Computed values

compound & symmetry & case & functional & remark & result \\
\hline
CsSbClF3 & I-42m & - & r2SCAN meta-GGA & - & refractive indices for light polarised (across c) 1.715; refractive indices for light polarised (along c) 1.527 \\
TiO(SO4) & Pnma & electrons & HSE06 + spin-orbit coupling & - & highest power factor over relaxation time (300 K) 29 ×10¹⁰ W/(m K² s); highest power factor over relaxation time (600 K) 42 ×10¹⁰ W/(m K² s); highest power factor over relaxation time (900 K) 47 ×10¹⁰ W/(m K² s) \\
ordered Ga0.875Al0.125As & F-43m & - & r2SCAN meta-GGA & - & isochoric specific heat at 298 K 0.330 J/(g K) \\
melilite-type Y2Be2GeO7 & - & - & r2SCAN meta-GGA & signs depend on the cell's orientation & piezoelectric stress coefficient (e14) 0.23 C/m²; piezoelectric stress coefficient (e36) 0.20 C/m² \\
intermetallic YPt4Au & F-43m & - & r2SCAN meta-GGA & - & phonon energy below which half of the resistivity at 77 K lies 5.8 meV \\
Lu(SeO3)Cl & Pnma & - & r2SCAN meta-GGA & - & static permittivity 8.4 \\
SrV4O9 & P4/n & at 300 K & r²SCAN+U & - & median speed (heat carriers along the best direction) 2.7 km/s; median lifetime (heat carriers along the best direction) 16 ps \\
Ca2ZnFeSi4O12 & C2 & - & r²SCAN+U and HSE06 & - & highest polar longitudinal frequency 1130 cm-1 \\
barium bismuth scandium oxide Ba2BiScO6 & Fm-3m & electrons in the conduction band & r²SCAN + spin-orbit coupling & - & highest power factor over relaxation time (300 K) 9.8 ×10¹⁰ W/(m K² s); highest power factor over relaxation time (600 K) 29 ×10¹⁰ W/(m K² s); highest power factor over relaxation time (900 K) 48 ×10¹⁰ W/(m K² s) \\
potassium technetium iodide K2TcI6 & P21/c & - & r²SCAN+rVV10 & - & rms displacement along one axis at 0 K (K) 0.075 Å; rms displacement along one axis at 0 K (Tc) 0.043 Å; rms displacement along one axis at 0 K (I) 0.050 Å \\
CuSiAsS & R3m & - & r2SCAN meta-GGA & - & nearest neighbours (Si–S) 2.10 Å; nearest neighbours (Cu–S) 2.27 Å; nearest neighbours (Cu–As) 2.39 Å \\
zinc beryllium sulfide ZnBeS2 & Cm & mobile holes (h⁺) & HSE06 + spin-orbit coupling & - & Seebeck coefficient at 300 K (doping 1e+18 per cm³) 480 μV/K; Seebeck coefficient at 300 K (doping 1e+19 per cm³) 286 μV/K; Seebeck coefficient at 300 K (doping 1e+20 per cm³) 121 μV/K; Seebeck coefficient at 300 K (doping 1e+21 per cm³) 62 μV/K \\
BaYAgTe2Se & Cmcm & - & r²SCAN+rVV10 & without LO-TO splitting & top optical phonon 171 cm⁻¹ \\
ilmenite NaSbO3 & - & electrons in the conduction band & HSE06 + spin-orbit coupling & - & Seebeck coefficient at 600 K (doping 1e+18 per cm³) -470 μV/K; Seebeck coefficient at 600 K (doping 1e+19 per cm³) -275 μV/K; Seebeck coefficient at 600 K (doping 1e+20 per cm³) -108 μV/K \\
Na2GeO3 & Cmc21 & - & r2SCAN meta-GGA & - & isochoric specific heat at 298 K 0.705 J/(g K) \\
CuMoO4 & P-1 & - & r²SCAN and HSE06 & - & strongest infrared line 713 cm-1; strongest infrared line's intensity 1339 km/mol; total infrared intensity 5663 km/mol; highest polar longitudinal frequency 1004 cm-1 \\
titanium ruthenium antimonide Ti2Ru3Sb2 & R3m & temp. 300 K & r2SCAN meta-GGA & - & frequency below which heat is carried in 100 nm grains (50%) 95 cm-1; frequency below which heat is carried in 100 nm grains (90%) 190 cm-1 \\
AgOF & P-1 & - & r2SCAN meta-GGA & - & vibrational free energy (50 K) 38 meV/atom; vibrational free energy (100 K) 31 meV/atom; vibrational free energy (200 K) 7 meV/atom; vibrational free energy (298 K) -28 meV/atom; vibrational free energy (600 K) -176 meV/atom; vibrational free energy (1000 K) -431 meV/atom \\
In2TeSe2 & I41md & - & r²SCAN+rVV10 and r²SCAN & - & largest shear thickness coupling k2 1.9 %; largest clamped film e31f 0.17 C/m²; largest harvesting figure 0.4 GPa \\
BaTeSe & Cc & temp. 300 K & r²SCAN+rVV10 & - & cubic forces at classical thermal displacements percent of harmonic 26; four phonon percent of heat carrying phonons scattering 11; tunnelling percent of conductivity 15 \\
lithium niobium oxide LiNbO2 & P63/mmc & electrons in the conduction band & PBEsol on HSE06 bands + spin-orbit coupling & - & highest phonon energy 87 meV \\
fluorite-type PtAl2 & - & temp. 600 K & r2SCAN meta-GGA & - & cubic forces at classical thermal displacements percent of harmonic 29; four phonon percent of heat carrying phonons scattering 26; tunnelling percent of conductivity 2 \\
K3ScSi2O7 & P63/mmc & temp. 300 K & r2SCAN meta-GGA & - & cubic forces at classical thermal displacements percent of harmonic 16; four phonon percent of heat carrying phonons scattering 27; tunnelling percent of conductivity 22 \\
yttrium silver tungsten oxide YAgW2O8 & P2/c & - & r2SCAN meta-GGA & - & rms displacement at 298 K (Ag, a) 0.099 Å; rms displacement at 298 K (Ag, b) 0.128 Å; rms displacement at 298 K (Ag, c) 0.109 Å; rms displacement at 298 K (Y, a) 0.103 Å; rms displacement at 298 K (Y, b) 0.096 Å; rms displacement at 298 K (Y, c) 0.102 Å \\
bismuth scandium oxide BiScO3 & R3m & - & r2SCAN meta-GGA & - & strongest infrared line 502 cm-1; strongest infrared line's intensity 1719 km/mol; total infrared intensity 5038 km/mol; highest polar longitudinal frequency 671 cm-1 \\
BaSrInSbO6 & F-43m & - & r2SCAN meta-GGA & - & mean electronic permittivity 4.04 \\
Cs2RbPaSe4 & P2/m & at 300 K & r²SCAN+rVV10 & - & lattice thermal conductivity within one 100 nm grain (a) 0.47 W/(m K); lattice thermal conductivity within one 100 nm grain (b) 0.83 W/(m K); lattice thermal conductivity within one 100 nm grain (c) 0.53 W/(m K) \\
AgRhGeS4 & Imma & - & r2SCAN meta-GGA & - & strongest Raman line 410 cm-1; strongest Raman line percent of area 51; strongest Raman line efficiency 9100 ×10⁻⁹ per cm per sr; total Raman efficiency 18000 ×10⁻⁹ per cm per sr; mean electronic permittivity 11.03 \\
barium copper nitride BaCuN & C2/c & - & r²SCAN + spin-orbit coupling & The undoped crystal's own electrons and holes change the coefficient by 10 μV/K or more up to 10²⁰ per cm³ at 300 K, up to 10²⁰ at 600 K and up to 10²¹ at 900 K, and the second set's often at heavier doping and lower temperature too. Those values, of which some even have their sign reversed, hang on the gap, and on giving electrons and holes the same relaxation time. r2SCAN can close a real gap. HSE06 gives these bands a gap of 0.55 eV & undoped conductivity over relaxation time (third, 300 K) 0.97 ×10¹⁸ per Ω m s; undoped conductivity over relaxation time (third, 600 K) 2.5 ×10¹⁸ per Ω m s; undoped conductivity over relaxation time (third, 900 K) 4.6 ×10¹⁸ per Ω m s \\
strontium aluminum sulfide SrAl2S4 & Cccm & mobile holes (h⁺) & HSE06 + spin-orbit coupling & - & Seebeck coefficient at 300 K (doping 1e+18 per cm³) 639 μV/K; Seebeck coefficient at 300 K (doping 1e+19 per cm³) 441 μV/K; Seebeck coefficient at 300 K (doping 1e+20 per cm³) 248 μV/K; Seebeck coefficient at 300 K (doping 1e+21 per cm³) 81 μV/K \\
intermetallic NiPt3 & Cmmm & - & DFT (PBEsol) & - & resistivity at 300 K 7.2 μΩ cm \\
ordered In0.5Al0.5F3 & P-31c & - & r2SCAN meta-GGA & - & electron Frohlich coupling 3.48; electron polaron binding 214 meV; electron polaron mass 1.3 m_e; hole Frohlich coupling 9.32; mean longitudinal polar phonon 58 meV \\